First-principles data

## Pd6GeSi2 [P-62m]
DFT (r2SCAN) results
average DOS within approximately ±0.2 eV of the Fermi level: 0.225 states/eV per atom

## Hf2ZrC3 [Immm], substitutional S impurity at the C site (site 2 of 2), 1 in 15
PET-OMat-S (machine-learned potential) results
substitution energy: -1.1 eV

## Sn2Ge3Si3 [P1], neutral Ge antisite on the Si site (next to 3 Ge and 1 Sn), 32-atom cell
DFT (PBE) results
computed largest Eg near the Fermi energy: 0.215 eV
computed highest occupied to lowest unoccupied eigenvalue gap: 0.215 eV

## InGa2SbAs2(11-20) [P3m1], 8.6 Å film
PBE+D3 results
ionization potential: 4.8 eV

## ScCu2AlO4(11-20) [P-3m1], 4.5 Å film
DFT (LDA) results
surface energy γ: 1.4 J m-2

## YTeCl(11-20) [P6_3mc], 8.5 Å film
HSE06@PBE results
electron affinity: 3.0 eV

## WMoSe3Te [P3m1], substitutional Cr impurity at the Mo site, 1 in 4
r2SCAN+rVV10 results
cell length a: 3.356 angstrom
unit-cell edge length c: 13.36 angstrom
average bond length at the dopant site (6 nearest neighbors): 2.468 angstrom
lattice volume change on a per-atom basis: -0.821 %

## SiGe5C6 [P31m], substitutional P impurity at the C site (site 2 of 3), 1 in 18
DFT (PBEsol) results
substitution energy: 2.0 eV

## CdGeN2 [P3m1]
PET-OMat-S (machine-learned potential) results
C44: 38.39 GPa

## PtBiSb [R3]
DFT (r2SCAN) results
average DOS within approximately ±0.4 eV of the Fermi level: 0.239 states/eV per atom

## Pb5HfTi4O15 [Cm], neutral Pb monovacancy (site 4 of 5), 25-atom cell, from the pure elements
r2SCAN+rVV10 results
remark: doubtful: it includes the strain energy of another functional's geometry
formation energy E_f: 5.9 eV

## Ga(010) [Cmce], 7.8 Å film
DFT (PBE) results
vacuum work function: 4.3 eV
experimental value: Ga (Cmce): work function 4.32 eV (polycrystal, photoelectric effect)